First-principles data

| Formula | Symmetry | System | Theory | Remark | Work function [eV] |
|---|---|---|---|---|---|
| tetragonal Ta₅W₃ (110) | P4/mmm, tetragonal | 9.1-Å-thick slab | r2SCAN+SOC | - | 4.87 |
| CaPd2SiP | I4mm | (100) surface, 6.2 Å film | LDA | - | 4.29 |
| monoclinic CuI₂Br (001) | P2₁/m, monoclinic | 10.3-Å-thick slab | PBEsol | - | 5.42 |
| orthorhombic Mn₃P (001) | Cmcm, orthorhombic | 6.9-Å-thick slab | r2SCAN | not the ground state | 3.76 |
| hexagonal BaGaAl (112̄0) | P6̄m2, hexagonal | 4.4-Å-thick slab | HSE06 | - | 2.86 |
| trigonal Fe₆Co₅Ni (101̄0) | P3̄m1, trigonal | 10.3-Å-thick slab | PBEsol | - | 4.40 |
| tetragonal LaRuSn₃ (100) | I4mm, tetragonal | 7.1-Å-thick slab | r2SCAN+SOC | - | 4.09 |
| orthorhombic VCr (110) | Imma, orthorhombic | 5.8-Å-thick slab | PBEsol | - | 4.02 |
| tetragonal ScFeGe (001) | I4/mmm, tetragonal | 12.5-Å-thick slab | r2SCAN | doubtful | 3.49 |
| monoclinic La₃Ni₇Cu₂ (100) | C2/m, monoclinic | 4.1-Å-thick slab | HISS | doubtful | 3.32 |
| tetragonal Sc₂PdCu₂ (101) | I4/mmm, tetragonal | 9.6-Å-thick slab | v2-sregTM | - | 3.45 |
| monoclinic LaN₂ (010) | C2/c, monoclinic | 4.1-Å-thick slab | HSE06 | - | 2.30 |
| trigonal Ta₃Cu₂Al₃ (112̄0) | P3m1, trigonal | 10.9-Å-thick slab | HSE06 | - | 4.37 |
| hexagonal AgF (101̄0) | P6₃/mmc, hexagonal | 5.3-Å-thick slab | LDA | doubtful: the cell's symmetry or starting geometry may have kept it from a lower structure | 6.20 |
| LaPdBi₂ | - | (101) film, slab thickness of about 8 Å, indexed in the ordered cell, Bi atoms nearest the surface replaced with Sb | HSE12 | - | 4.36 |
| NbW2Mo3 | Cmmm | (010) surface, 14.2 Å film | r2SCAN | - | 3.83 |